DFT results

| compound | space group | system | method | remark | formation energy [eV] |
|---|---|---|---|---|---|
| IrNiCu2Al4 | Cmm2, orthorhombic | neutral Cu on the Al site (Cu_Al) (site 2 of 3), 32-atom cell, from the pure elements | HSE06 | doubtful: it includes the strain energy of another functional's geometry | 0.08 |
| AuCu5Sn4 | P1, triclinic | neutral Cu vacancy defect (Vac_Cu) (next to 2 Au, 3 Cu and 5 Sn), 30-atom cell, from the pure elements | r2SCAN+SOC | doubtful: it includes the strain energy of another functional's geometry | -0.45 |
| HfNbCSn | P-3m1 | neutral C vacancy (next to 6 Hf), 32-atom cell, from the pure elements | r²SCAN | - | 3.52 |
| La2AsTe | R-3m, rhombohedral | neutral As vacancy defect (Vac_As), 28-atom cell, from the pure elements | MACE-MPA-0 (machine-learned potential) | - | 4.13 |